Simulation summary

With DD-PBE0 on HSE06 geometries, we obtain for Al on Si's site next to interstitial Cr in diamond cubic Si (Fd-3m) (charge +1, spin 2, about Cs symmetry, nucleus: Si with 4 Si at 2.33 to 2.41 Å and 1 Cr at 2.55 Å, 2.55 Å from the atom with the most spin) a net spin within the atom's Voronoi cell of 0.064 electrons.